r2SCAN run on 8H-SiC (space group P63mc), (10-10) surface, ending in half a plane of Si2C2 over Si3C3, from the bulk band edges finished: ionization potential (IP) = 6.1 eV; vs lab value: SiC (phase not stated): ionisation energy 6.46 eV (p-type; sum of electron affinity and band gap)